crystal & symmetry & system & method & remark & formation energy [eV] \\
\hline
InGa3As4 & P-4m2 & neutral In interstitial, 32-atom cell, from the pure elements & LDA & - & 2.97 \\
Hg-1223 (HgBa2Ca2Cu3O8) & - & neutral copper monovacancy (site 2 of 2), 32-atom cell, from the pure elements & MACE-MPA-0 (machine-learned potential) & - & 1.19 \\
sodium zinc sulfide (Na2ZnS2) & #72 & neutral sulfur monovacancy, 30-atom cell, from the pure elements & SevenNet-l3i5 (machine-learned potential) & - & 2.92 \\
Ti3HfCN3 & #160 & neutral titanium on the hafnium site, 32-atom cell, from the pure elements & r2SCAN & - & -0.13 \\
lead tungsten oxide (PbWO4) & #15 & neutral oxygen self-interstitial, 24-atom cell, from the pure elements & PBEsol & doubtful: it includes the strain energy of another functional's geometry & 1.61 \\
zirconium titanium nitride (ZrTi2N3) & #139 & neutral zirconium monovacancy, 30-atom cell, from the pure elements & r2SCAN & - & 3.07 \\
Si4CGe3 & #38 & neutral germanium on the silicon site (next to 4 Ge), 32-atom cell, from the pure elements & PBEsol & - & 0.18 \\
rhombohedral BiAlO3 & - & neutral hydrogen at an interstitial site, 40-atom cell, from the pure elements & PET-OMat-S (machine-learned potential) & - & 1.09 \\